Simulation summary

* rhombohedral W2GaC (R3m, no. 160): HSE ΔE_f 0.10 eV atom⁻¹
* hexagonal MgLu2B6 (P6/mmm, no. 191), P6/mmm atomic arrangement with 33% mixed pairs: r2SCAN+SOC (remark: doubtful: it includes the strain energy of another functional's geometry) E_rel (reference: P6/mmm ordering, 67% unlike pairs) 7.475 meV/atom
* tetragonal ordered FrNa0.5Li0.5S (P-4m2, no. 115): GGA-PBEsol CBM effective mass 0.23 m_e
* orthorhombic Sr2PbSb2 (Cmc2_1, no. 36): GGA-PBEsol (remark: doubtful) ε(0) 26.3